Calculations on Sn2Cu3Ag3 (space group Pmm2, orthorhombic) (ε_biaxial = -0.75%, strain plane (100) in the ordered-cell basis) with PBEsol yield an average DOS within approximately ±0.4 eV of the Fermi level of 0.251 states/eV per atom. With r²SCAN, we obtain for TiRuO4 (space group P-421m) an average DOS within approximately ±0.4 eV of the Fermi level of 0.482 states/eV per atom. Calculations on a neutral Co antisite on the Si site (CoSi) (site 1 of 4) in Ni3CoSi4 (space group Pm, monoclinic) (cell size N_atoms = 32) with PBE yield an average DOS within approximately ±0.4 eV of the Fermi level of 0.416 states/eV per atom, a spin polarization near the Fermi level of -20.16 %, a total spin magnetic moment of the cell of 2.403 μB and a maximum site-projected spin moment of 1.697 μB. With optB88-vdW, we obtain for ZrHfS2Te2 (space group Pm, monoclinic) an average DOS within approximately ±0.4 eV of the Fermi level of 0.178 states/eV per atom. With PBE, we obtain for a neutral Nb antisite on the Al site (NbAl) (site 2 of 5) in Al5NbTi2 (space group Pmm2, orthorhombic) (biaxially strained by -3% in the (100) plane (tetragonal {100}), cell of 32 atoms) an average DOS within approximately ±0.4 eV of the Fermi level of 0.588 states/eV per atom. Calculations on a neutral vacancy on the Ta sublattice (VTa) in NbTaC2 (space group R-3m, rhombohedral) (cell size N_atoms = 28) with r²SCAN yield an average DOS within approximately ±0.4 eV of the Fermi level of 0.270 states/eV per atom. Calculations on Nb2MoTaHfC5 (space group Imm2, orthorhombic) with LDA (VWN) yield an average DOS within approximately ±0.4 eV of the Fermi level of 0.379 states/eV per atom. With PBE, we obtain for a neutral C self-interstitial (C_i) in Sn4C3Ge (space group R3m, rhombohedral) (cell size N_atoms = 32) an average DOS within approximately ±0.4 eV of the Fermi level of 0.179 states/eV per atom. With LDA, we obtain for tetragonal rutile VO2 an average DOS within approximately ±0.4 eV of the Fermi level of 0.727 states/eV per atom. Calculations on Sn4S2Te5Se (space group Pm) with LAK yield an average DOS within approximately ±0.4 eV of the Fermi level of 0.352 states/eV per atom. With PBE, we obtain for Cl replacing C (ClC) (next to 3 Hf and 3 Zr) in Zr4HfC2N3 (space group Cm, monoclinic) (1-in-6 replacement) an average DOS within approximately ±0.4 eV of the Fermi level of 0.285 states/eV per atom. Calculations on LiFeP (space group P4/nmm) with PBE yield an average DOS within approximately ±0.4 eV of the Fermi level of 0.504 states/eV per atom.